When a neutral vacant F site (next to 1 Ca, 8 F, 2 La and 1 Na) in NaCaLaF6 (space group P3) (27-atom supercell, referenced to the pure elements) is calculated with SevenNet-0 (machine-learned potential), the E_f is 5.8 eV.
When Ca2CdPSb (space group Cmc21) is calculated with HSE06, the calculated band gap is 1.4 eV.
When PtPd2Te3Se3 (space group P3m1) is calculated with HLE17, the D(E) averaged from about 0.4 eV below to about 0.4 eV above EF is 0.449 states/eV per atom.
When a substitutional Pb impurity at the Sn site (site 3 of 4) in NiAuSn6 (space group C2/m) (1/24 substitution) is calculated with r²SCAN, the ΔE_sub is 0.1 eV.
When a neutral Au vacancy in BaGdAuSe3 (space group Cmcm) (36-atom cell) is calculated with GGA-PBEsol, the calculated max. energy gap near EF is 0.816 eV and the calculated energy gap between occupied and unoccupied states is 0.000 eV.
When a (11-20)-oriented KZnP surface (space group P63/mmc) (4.0 Å thick film) is calculated with HSE06, the calculated band gap is 1.9 eV.
When Mo substituting for Hf (4-fold site) in Hf2Ti6C5 (space group Cm) (1 in 4) is calculated with r²SCAN, the D(E) averaged from about 0.4 eV below to about 0.4 eV above EF is 0.442 states/eV per atom.
We ran r²SCAN on CsRbMgCdSb2 (space group Pmm2) and found that its mean atomic volume is 36 Å³ per atom.
We ran PET-OMat-S (machine-learned potential) on a (010)-oriented VWMo2Si8 surface (space group Cmm2) (7.8 Å thick film) and found that its E_surf is 2.2 J/m^2.
We ran HSEsol on a (010)-oriented ordered Cs0.2K0.8H surface (space group C2/m) (8.1 Å thick film) and found that its calculated band gap is 3.2 eV.
We ran HISS on a (100)-oriented WTiO4 surface (space group P21212) (9.3 Å thick film) and found that its calculated band gap is 1.3 eV.
When a (100)-oriented VMn2Al5 surface (space group I4/mmm) (3.8 Å thick film) is calculated with r²SCAN (remark: doubtful: it includes the strain energy of another functional's geometry), the E_surf is 1.9 J/m^2.
When Sc2Se2Te (space group Immm) is calculated with HSE06, the Hill-averaged shear modulus GH is 29.96 GPa, the Young's modulus (Voigt–Reuss–Hill average) is 73.94 GPa, the Poisson's ratio (Voigt–Reuss–Hill average) is 0.234, the longitudinal wave speed cL in a polycrystal is 4.320 km s⁻¹, the speed of sound (shear waves, polycrystal) is 2.546 km s⁻¹ and the Debye temperature derived from elastic moduli is 280.1 K.
When a (10-10)-oriented Fe3As surface (space group P63/mmc) (13.0 Å thick film) is calculated with GGA-PBEsol, the nearest-neighbor distance averaged over all atoms is 2.444 Å, the slab thickness d between the centres of the outermost atoms is 11.81 Å and the shortest nearest-neighbor distance is 2.374 Å.
When a (100)-oriented BaPt2GeBi surface (space group P21/m) (4.8 Å thick film) is calculated with HSE06, the calculated band gap is 0.0 eV.
We ran GGA-PBEsol on a neutral Ga self-interstitial in ordered Sc3.5Ga1.5N (space group Cmmm) (24-atom supercell) and found that its D(E) averaged from about 0.4 eV below to about 0.4 eV above EF is 0.478 states/eV per atom.
We ran HSE06 on TiIrCuAl (space group F-43m) and found that its D(E) averaged from about 0.2 eV below to about 0.2 eV above EF is 0.644 states/eV per atom and its average band velocity magnitude at EF is 3.655 10⁵ m/s.
When Pd6Au5Ag (space group P2/m) is calculated with GGA-PBEsol, the bulk modulus B0 is 185 GPa.
We ran HISS+SOC on a (110) film of MgScZr2 (approx. thickness 9 Å, Zn instead of the outermost Mg) and found that its calculated band gap is 0.0 eV.
We ran r²SCAN on LaScVAsO8 (space group I-4m2) and found that its mean atomic volume is 13 Å³ per atom.
When a (0001) film of Ir4Co (thickness ≈ 11 Å, indexed as {111} in the underlying cubic cell, Rh substituted for the outermost Ir) is calculated with GGA-PBEsol, the nearest-neighbor distance averaged over all atoms is 2.599 Å, the thickness t measured between outermost atomic centres is 8.406 Å and the substituent–host nearest-neighbor distance in the film is 2.671 Å.
When the (010) surface of TaWMo2 (space group Imm2) (6.7 Å film) is calculated with EAM (force field), the E_surf is 2.3 J/m^2.
We ran GGA-PBEsol on the (10-10) surface of YbZnPb (space group P63mc) (4.1 Å film) (remark: doubtful) and found that its D(E) averaged from about 0.2 eV below to about 0.2 eV above EF is 1.589 states/eV per atom.
We ran PET-OMAD-S (machine-learned potential) on a (101)-oriented VPt surface (space group P4/mmm) (15.4 Å thick film) and found that its E_surf is 2.3 J/m^2.